r²SCAN gives monoclinic Cl5O6Si2Tb3 (No. 12) an electric field gradient Vzz at Si of 3.83 ×10²¹ V/m² and an electric field gradient asymmetry η at the silicon nucleus of 0.63.

r²SCAN gives monoclinic C5Co3Y4 (No. 12) a 4d orbital population per Y atom (occupied states) of 2.0, an occupied Y 4d band centre relative to EF of -2.87 eV, a 3d orbital population per Co atom (occupied states) of 7.7, an occupied Co 3d band centre relative to EF of -2.05 eV, a 2p orbital population per C atom (occupied states) of 3.3 and an occupied C 2p band centre relative to EF of -4.83 eV.

r²SCAN predicts that trigonal Ag2F8Zr (No. 164) has a magnetic moment of 0.00 μB per atom.

r²SCAN predicts that tetragonal MgRaSi (No. 129) has an imaginary dielectric function ε2 (interband only) at 0.5 eV of 6.0, an imaginary dielectric function ε2 (interband only) at 0.75 eV of 3.5, an imaginary dielectric function ε2 (interband only) at 1 eV of 3.4, an imaginary dielectric function ε2 (interband only) at 1.25 eV of 5.0, an imaginary dielectric function ε2 (interband only) at 1.5 eV of 8.7 and an imaginary dielectric function ε2 (interband only) at 2 eV of 21.

r²SCAN predicts that monoclinic ordered PdSn0.75Ge0.25 (No. 6) has a bare intraband plasma frequency ħω_p of 5.02 eV, a minimum principal-axis bare plasma energy ħω_p,min of 4.43 eV, a ħω of the lowest plasmon of 15.23 eV, a plasmonic quality factor −ε1/ε2 at 633 nm of 0.16, a solar absorptance of an opaque sample of 38 % and a light transmittance τv of a 10 nm layer of 20 %.

r2SCAN+rVV10 predicts that monoclinic C13H11Cl2N3O3 (No. 4) has a 2p orbital population per C atom (occupied states) of 2.6, a mean energy of the filled carbon 2p states measured from the valence band edge of -5.44 eV, a 1s orbital population per H atom (occupied states) of 0.6, a mean energy of the filled hydrogen 1s states measured from the valence band edge of -6.79 eV, a 2p orbital population per O atom (occupied states) of 4.8 and a mean energy of the filled oxygen 2p states measured from the valence band edge of -4.48 eV.

r2SCAN+rVV10 predicts that orthorhombic PaPdRbS3 (No. 63) has a conduction-band effective mass of 10.00 m₀.

r²SCAN predicts that SrCe2S4 (I-42d) has a theoretical minimum direct band gap of 0.95 eV.

r²SCAN predicts that tetragonal PtRhRu (No. 107) has an electric field gradient Vzz at Ru of -1.45 ×10²¹ V/m², an electric field gradient asymmetry η at the ruthenium nucleus of 0.00, a magnitude of CQ(Ru) of 16.2 MHz, a highest Ru NQR frequency of 4.85 MHz, an electric field gradient Vzz at Rh of -1.33 ×10²¹ V/m² and an electric field gradient asymmetry η at the rhodium nucleus of 0.00.

r²SCAN predicts that orthorhombic Ca2Ga3Zn (No. 69) has a V/N of 21.5 Å³ per atom.

r²SCAN predicts that tetragonal MnNbPd6 (No. 123) has an electric field gradient Vzz at Nb of -0.80 ×10²¹ V/m², an electric field gradient asymmetry η at the niobium nucleus of 0.00, a magnitude of CQ(Nb) of 6.22 MHz, a highest Nb NQR frequency of 1.04 MHz, an electric field gradient Vzz at Mn of 0.79 ×10²¹ V/m² and an electric field gradient asymmetry η at the manganese nucleus of 0.00.

r2SCAN shifted to the HSE06 gap gives orthorhombic Ag2CaF8Zr (No. 47) a zero-frequency electronic refractive index of 1.60, a high-frequency dielectric constant ε∞ of 2.57, a refractive index at 589 nm of 1.62, a Δn (long-wavelength limit) of 0.013, an optical anisotropy Δn (589 nm) of 0.015 and a V-number of 58.